DFT results

Compound  Symmetry  System  Functional  Remark  Result
CsVSSe2  P-1  -  r²SCAN  -  cell parameter a 6.078 Å; length of lattice vector b 7.523 Å; unit-cell parameter c 7.999 Å; ρ 4.134 g cm⁻³; mean nearest-neighbour distance 2.537 Å; shortest interatomic distance 2.214 Å
Pb2SnSTe2  P3m1  -  r²SCAN  doubtful: the cell may not be fully relaxed  calculated largest eigenvalue gap in the neighborhood of the Fermi level 0.635 eV; calculated HOMO-LUMO gap 0.635 eV
SrAu2AlSn  P4/nmm  -  r²SCAN  doubtful: two programs disagree under PBEsol  unit-cell parameter c 11.00 Å
β-InSe  P63/mmc  neutral In vacancy, 32-atom cell  r²SCAN+D3(BJ)  -  average outward movement of the atoms coordinating the defect site -0.736 Å; maximum change in position of a host atom 1.345 Å
HgSbAs (11-20)  P3m1  15.8 Å film  BEEF-vdW  doubtful: it includes the strain energy of another functional's geometry  surface energy 0.2 J/m²
Pt2Te2Se5S3  P1  -  rVV10  -  B0 34 GPa
CuHgO2 (010)  C2/m  9.0 Å film  r²SCAN  -  maximum site-projected spin moment 0.584 μ_B
LaRuGe3  I4mm  -  BLYP  doubtful: it includes the strain energy of another functional's geometry  ΔEf -0.5 eV/atom
Hf2PtAu  -  (001) film, about 13 Å thick (on the ordered crystal's own axes), with Ti for the outermost Hf  HSE  -  calculated Eg 0.0 eV
Ca2CdSb2 (010)  Cmc2_1  8.6 Å film  LDA  -  ionization potential (IP) 3.4 eV
Ti3VGe4Si4  C2  neutral interstitial hydrogen atom (H_i), 36-atom cell  SOGGA11  -  DOS near EF (about ±0.4 eV) 0.358 states/eV per atom
InGa3Te2Se2  Cm  2D form, 2 layers  r²SCAN+D3(BJ)  -  electron effective mass 0.16 mₑ
tialite (aluminum titanate)  -  sulfur at the oxygen position (S_O) (next to 2 Al and 1 Ti), 1 in 30  RS-DDH  -  calculated largest eigenvalue gap in the neighborhood of the Fermi level 4.711 eV; calculated HOMO-LUMO gap 4.711 eV
Mo6RhPb  Pm-3  -  MS-PBEl  doubtful: it includes the strain energy of another functional's geometry  mixing enthalpy with respect to Pm-3n Mo3Rh and Pm-3n Mo3Pb 18.43 meV/atom
molybdenum diphosphide  Cmc2_1  silver at the molybdenum position (Ag_Mo), 8.33% Ag  GGA-PBEsol  -  DOS near EF (about ±0.4 eV) 0.228 states/eV per atom
Be2CdSe3  Fdd2  (010) surface, 5.8 Å film  HSE  -  calculated direct band gap 3.216 eV
Sr2Au3Ga  Pmm2  Al substituting for Ga, 1 in 4  r²SCAN  -  DOS near EF (about ±0.4 eV) 0.501 states/eV per atom
B1 cadmium selenide  -  bismuth at the cadmium position (Bi_Cd), 1 in 16  GGA-PBEsol  -  DOS near EF (about ±0.4 eV) 0.087 states/eV per atom
Ga5Al3Sb8  Amm2  boron at the aluminum position (B_Al) (site 2 of 2), 1 in 6  HSE  -  calculated largest eigenvalue gap in the neighborhood of the Fermi level 0.866 eV; calculated HOMO-LUMO gap 0.866 eV
CaMg2Zn9  C2/m  neutral zinc monovacancy (V_Zn) (site 2 of 3), 36-atom cell, from the pure elements  GGA-PBEsol  -  formation energy 0.6 eV
CuCdAlTe3  Cm  lead at the copper position (Pb_Cu), 1 in 6  r²SCAN+rVV10  doubtful: it includes the strain energy of another functional's geometry  substitution energy 1.6 eV
Sr4Ga3Ge  Pmm2  -  r²SCAN  -  cell parameter a 4.354 Å; length of lattice vector b 4.755 Å; unit-cell parameter c 11.82 Å
orthorhombic antimony trisulfide  -  vanadium at the antimony position (3-fold site), 1 in 16  r²SCAN+rVV10  -  total spin moment per cell 2 μ_B; maximum site-projected spin moment 1.863 μ_B
Na2Cu2ZrS4  C2/m  (010) surface, 7.4 Å film  SCAN+rVV10  -  conduction band minimum below the vacuum level 3.4 eV
HfTa4VC4  R-3m  -  OFR2  -  DOS near EF (about ±0.4 eV) 0.336 states/eV per atom
HgRhF6  R-3  neutral mercury self-interstitial (Hg_i), 32-atom cell, from the pure elements  PET-OMat-S (machine-learned potential)  -  formation energy -0.4 eV
edgarite (Nb3FeS6)  P6322  Zn substituting for Fe, 1 in 4  HISS  -  total spin moment per cell 2.697 μ_B; maximum site-projected spin moment 1.918 μ_B
ZrVO4  P2/c  neutral O vacancy (3-fold site), 24-atom cell  PBE0  doubtful  calculated largest eigenvalue gap in the neighborhood of the Fermi level 2.886 eV
SrCrF6  R-3m  -  MS0  -  magnetic moment per atom 0.2 Bohr magnetons per atom
TiIrZn2 (110)  F-43m  8.6 Å film  HISS+SOC  -  calculated Eg 0.0 eV
CsO3Br  R3m  (11-20) surface, 12.9 Å film  GGA-PBEsol  -  calculated direct band gap 4.128 eV
CaNi2O5  Cmcm  -  LDA  not the ground state  DOS near EF (about ±0.4 eV) 0.700 states/eV per atom; degree of spin polarisation around EF -19.93 %; maximum site-projected spin moment 0.505 μ_B